{"compound": "monoclinic HfO2", "space_group": "P21/c, No. 14", "system": "point defect V_Hf, net magnetization 0 μB (q = -2), 1 μB (q = -3), metastable geometry for q = -3", "method": "HSE06 + one-dimensional multiphonon theory", "remark": "one charge is never the lowest (negative U); the carrier changes its orbital on the way; one vibration describes it poorly; from an extrapolated curve; such values missed their lab check badly, and real capture can be far faster", "electron capture cross section by direct multiphonon emission at 300 K for the defect in charge state -2 [cm²]": 1.4e-20, "electron capture cross section by direct multiphonon emission at 150 K for the defect in charge state -2 [cm²]": 4e-22, "electron capture cross section by direct multiphonon emission at 450 K for the defect in charge state -2 [cm²]": 1.1e-19, "Cn (300 K, direct multiphonon capture, defect charge q = -2 before capture) [cm³/s]": 1.3e-13, "apparent activation energy for thermally activated electron capture, from σn(T) near 300 K, capture at charge -2 [eV]": 0.14}